Calculated properties

La3Pd4 (R-3), (41-50) surface by r²SCAN+rVV10 → surface energy γ 1.22 J/m^2
ZnRhTm (Pnma, orthorhombic) by DFT-r2SCAN → modulus of rigidity 34 GPa, Young's modulus (Y) 93 GPa